With r²SCAN with spin-orbit coupling, we obtain for Fr2AgAsBr6 (P4mm, No. 99) a r²SCAN conduction-band-edge Rashba constant of 0.04 eV Å and a valence-band-edge valley splitting calculated with r²SCAN of 0.000 meV. With r²SCAN with spin-orbit coupling, we obtain for Ta4Rh5Sb5 (I-4, No. 82) a r²SCAN conduction-band-edge Rashba constant of 0.25 eV Å, a r²SCAN single-axis weight of the spin polarisation at the bottom of the conduction band of 99 %, an overall weight of one spin axis in the CB-edge spin texture with the r2SCAN meta-GGA of 50 % and a valence-band-edge valley splitting calculated with r²SCAN of 0.000 meV. Calculations on NaIO3 (R3c, No. 161) with r²SCAN with spin-orbit coupling yield a r²SCAN conduction-band-edge Rashba constant of 0.57 eV Å and a valence-band-edge valley splitting calculated with r²SCAN of 0.000 meV. With r²SCAN with spin-orbit coupling, we obtain for Lu2HfO4S (Cmc21, No. 36) a r²SCAN conduction-band-edge Rashba constant of 0.06 eV Å, a r²SCAN single-axis weight of the spin polarisation at the bottom of the conduction band of 70 %, an overall weight of one spin axis in the CB-edge spin texture with the r2SCAN meta-GGA of 69 % and a valence-band-edge valley splitting calculated with r²SCAN of 0.000 meV. Calculations on OsAsTe (P21, No. 4) with r²SCAN with spin-orbit coupling yield a r²SCAN conduction-band-edge Rashba constant of 0.17 eV Å, a r²SCAN single-axis weight of the spin polarisation at the bottom of the conduction band of 99 %, an overall weight of one spin axis in the CB-edge spin texture with the r2SCAN meta-GGA of 99 % and a valence-band-edge valley splitting calculated with r²SCAN of 0.000 meV. Calculations on CsIO3 (R3m, No. 160) with r²SCAN with spin-orbit coupling yield a r²SCAN conduction-band-edge Rashba constant of 0.59 eV Å and a valence-band-edge valley splitting calculated with r²SCAN of 0.000 meV. Calculations on Cs2Li2HfTe4 (C222, No. 21) with r²SCAN with spin-orbit coupling yield a r²SCAN conduction-band-edge Rashba constant of 0.09 eV Å, a r²SCAN single-axis weight of the spin polarisation at the bottom of the conduction band of 51 %, an overall weight of one spin axis in the CB-edge spin texture with the r2SCAN meta-GGA of 51 % and a valence-band-edge valley splitting calculated with r²SCAN of 0.000 meV.